First-principles data

[hybrid DFT (HSE06)] Sc4PtNi3 (R-3m), (11-20) surface, 6.7 Å film: theoretical VBM–CBM gap = 0.0 eV
[PBEsol+DMFT] Pt2Fe2V (C2/m), (110) slab, 9.5 Å thick film: theoretical VBM–CBM gap = 0.0 eV
[N12] PtSnS2Te2 (Imm2), (010) slab, 7.8 Å thick film: theoretical VBM–CBM gap = 0.3 eV
[r2SCAN+D3(BJ)] Re2SeTe3 (P-1), free-standing 2D crystal, N = 2 layers: theoretical VBM–CBM gap = 0.9 eV
[vdW-DF2] Au2Pt (P-3m1), (11-20) slab, 7.1 Å thick film: theoretical VBM–CBM gap = 0.0 eV
[hybrid DFT (HSE06)] TaNb2WC4 (R3m), (11-20) surface, 4.7 Å film: theoretical VBM–CBM gap = 0.0 eV
[HISS] L12 AuCu3 (Pm-3m): theoretical VBM–CBM gap = 0.0 eV [measured: band gap = 0 eV (a metal, no gap)]
[hybrid DFT (HSE06)] AlCoTaLi (F-43m), (110) slab, 12.5 Å thick film: theoretical VBM–CBM gap = 0.0 eV
[DFT-PBEsol] MnNbTaB4 (Imm2), (010) slab, 6.4 Å thick film: theoretical VBM–CBM gap = 0.0 eV
[optB88-vdW] Bi3SbGa2Te9 (Cm): theoretical VBM–CBM gap = 0.2 eV
[DFT-PBEsol] CdRb2F4 (I4/mmm), (001) slab, 6.9 Å thick film: theoretical VBM–CBM gap = 3.9 eV
[hybrid DFT (HSE06)] Ta5Ru6Ni (Immm), (001) surface, 19.1 Å film: theoretical VBM–CBM gap = 0.0 eV
[DFT-PBEsol] Pd2Ir3CoY8 (Pm): theoretical VBM–CBM gap = 0.0 eV
[DFT-PBEsol] dihafnium nitride (Pnnm), (010) slab, 10.9 Å thick film: theoretical VBM–CBM gap = 0.0 eV
[DFT-PBEsol] Sr3SSe2 (Immm), (010) slab, 12.3 Å thick film: theoretical VBM–CBM gap = 2.1 eV
[TPSS] Ir4Ta2ScYSbP3 (Pm): theoretical VBM–CBM gap = 0.4 eV